Calculated properties

crystal	symmetry	system	theory	result
Pt2AgCu3	P4/mmm	-	HISS	density of states N(E) averaged over approximately EF ± 0.2 eV 0.249 states/eV per atom
PbHgSn2Se4	Pmmm	-	PBEsol	density of states N(E) averaged over approximately EF ± 0.2 eV 0.164 states/eV per atom; polycrystalline shear modulus in the Voigt-Reuss-Hill approximation 21.76 GPa; Hill Young's modulus EH 58.01 GPa; Poisson's ratio (Voigt–Reuss–Hill average) 0.333; polycrystalline longitudinal sound velocity 3.360 km s⁻¹; polycrystalline transverse sound velocity 1.680 km s⁻¹
Cs2BaPtO4	I-4m2	-	OFR2	density of states N(E) averaged over approximately EF ± 0.2 eV 1.331 states/eV per atom
Y4CNS2	P2/m	-	HSE06	density of states N(E) averaged over approximately EF ± 0.2 eV 0.194 states/eV per atom
HfPdAgIn	F-43m	-	r2SCAN+rVV10	density of states N(E) averaged over approximately EF ± 0.2 eV 0.354 states/eV per atom; ⟨vF⟩ 5.799 10⁵ m/s
CdIr2Sn2	P-3m1	biaxially strained by +3% in the (0001) plane	SCAN	density of states N(E) averaged over approximately EF ± 0.2 eV 0.454 states/eV per atom; E(ε) − E(0) 21.33 meV per atom; mean in-plane stress σ∥ (positive = tensile) 5.774 GPa
Cu2Al3	I4/mmm	-	LDA	density of states N(E) averaged over approximately EF ± 0.2 eV 0.337 states/eV per atom
Rh7In	Fm-3m	-	HSEsol	density of states N(E) averaged over approximately EF ± 0.2 eV 0.781 states/eV per atom